First-principles data

crystal & space group & system & functional & result \\
\hline
W2TaTi & P4mm & neutral titanium vacancy defect, relative to the pure elements, supercell of 32 atoms & DFT-r2SCAN & defect formation energy 3.6 eV \\
TiSc2N3 & I4/mmm & phosphorus-on-nitrogen substitution (next to 5 Sc and 1 Ti), site fraction 1/15 & DFT-r2SCAN & cell length a 3.164 Å; lattice parameter c 13.34 Å; average bond length at the dopant site (6 nearest neighbors) 2.379 Å; relative change in volume per atom 4.385 % \\